crystal & space group & case & theory & remark & result \\
\hline
RhAl & Pm-3m, cubic & B at a vacancy trap on the Rh sublattice, B with 8 Al and 6 Rh neighbors, incl. vacancy formation, μ_B from α-rhombohedral B, μ_Rh from pure Rh & RPBE on rescaled r2SCAN geometries & not checked against measurements & dissolution energy neglecting zero-point vibrations 4.19 eV \\
TiAlN2 & I41/amd, tetragonal & gold interstitial defect (Au_i), ordered alloy & RPBE on r2SCAN geometries & not checked against measurements & dissolution energy of Au, referenced to bulk Au 11.13 eV \\
Al_i in amorphous TiSi & - & geometry-optimized from the largest cavities, site average & RPBE on r2SCAN geometries & not checked against measurements; a learned potential made the glass & E_sol (ref. bulk Al) 0.54 eV \\
RuAl & Pm-3m & W on Ru's site, rich limits set by the pure elements or spontaneous vacancies, ignoring other compounds & DFT-r2SCAN & not checked against measurements & dissolution energy of W from bulk W (Ru-rich) 1.41 eV; dissolution energy of W from bulk W (Al-rich) -0.01 eV \\
TiTaN2 & I41/amd, tetragonal & nickel atom occupying a titanium lattice site (Ni_Ti), ordered alloy & DFT-r2SCAN & not checked against measurements & solution energy of Ni relative to bulk Ni and bulk Ti 3.31 eV \\
an extra Li atom in amorphous Al2O3 & - & charge +1, Fermi level at mid-gap, mean over cells' lowest sites & HSE06 on r2SCAN geometries & not checked against measurements; a learned potential made the glass & insertion energy relative to an isolated Li atom -3.93 eV \\
compacted SiO2 glass & - & one CO molecule, guest in the most stable position of one cell, its centre 2.78 Å from the nearest atom of the empty glass, nearest guest–host pair C–O at 2.68 Å & PBE0-D3(BJ) on r2SCAN+rVV10 geometries & not checked against measurements; the glass is a bond-switching model & binding energy of the dissolved species in the host (free gas as zero, negative if bound) 0.06 eV \\
an extra Pd atom in amorphous TiN & - & relaxed from the largest voids, mean over sites & PBEsol on r2SCAN geometries & not checked against measurements; a learned potential made the glass; the glass settled further at some sites & E_sol (ref. bulk Pd) -0.16 eV \\
WSi2 & I4/mmm & interstitial Au & DFT-r2SCAN & not checked against measurements; may not be converged with the cell's size & dissolution energy of Au, referenced to bulk Au 6.55 eV \\
In interstitial in amorphous SiOCN with an H content of 11% & - & net charge +2, Fermi energy at midgap, cell average over ground-state sites & PBEsol on r2SCAN geometries & not checked against measurements; the glass is a bond-switching model; charge or spin leaves the guest in some cells & E_sol (ref. bulk In) 3.79 eV; insertion energy relative to an isolated In atom 1.07 eV \\
amorphous silicon oxycarbide with 9% C and no H (modelled as Si42C10O64) & - & one triplet O2 molecule, at one cell's lowest site, centred 3.04 Å from the nearest atom of the undisturbed glass, closest contact O to O 3.07 Å & r2SCAN+rVV10 & not checked against measurements; the glass is a bond-switching model; the search can miss sites where the gas takes an electron or reacts & binding energy of the dissolved species in the host (free gas as zero, negative if bound) -0.32 eV; zero-point energy correction to the solution energy 0.02 eV \\
Mo_i in amorphous Si4O5N2 & - & net charge +3, Fermi energy at midgap, cell average over ground-state sites & r2SCAN+rVV10 on r2SCAN geometries & not checked against measurements; a learned potential made the glass & E_sol (ref. bulk Mo) 6.88 eV; insertion energy relative to an isolated Mo atom 0.89 eV \\